First-principles data

* MgCrO4 (magnesium chromium oxide) (No. 63), temperature: 300: Boltzmann equation in r2SCAN κl,avg (300 K, phonon BTE, r2SCAN) 9.70 W m⁻¹ K⁻¹
* PbLi2SiO4 (No. 121): DFT-r2SCAN high-frequency dielectric constant ε∞ (r2SCAN) 4.05
* Ca-Zn-Al compound CaZnAl3 (No. 107): DFT-r2SCAN V/N 19.7 Å³ per atom
* NaRbSiO3 (No. 64): DFT-r2SCAN (remark: without LO-TO splitting) ω_max(Γ) 1082 cm-1
* NaGaGeO4 (I-4): DFT-HSE06 calculated electronic band gap 5.23 eV
* Te3SeO8 (No. 4): r2SCAN+rVV10 static dielectric constant ε0 21.8
* AlTaO4 (aluminum tantalum oxide) (No. 13): DFT-r2SCAN electron density-of-states effective mass 2.14 mₑ, lightest principal electron mass 0.85 mₑ, heaviest principal electron mass 2.21 mₑ, energy separation to the next conduction band at the CBM 0.20 eV, DOS effective mass md* for holes 4.20 mₑ, minimum eigenvalue of the hole effective-mass tensor 1.39 mₑ
* Yb2TlGe2 (ytterbium thallium germanide) (No. 127): DFT-r2SCAN density ρ 9.75 g cm⁻³, formation energy ΔEcp relative to the most competing phases 35 meV/atom, cohesive energy of the solid 3.40 eV atom⁻¹, total density of states (TDOS) at EF 0.85 per eV per atom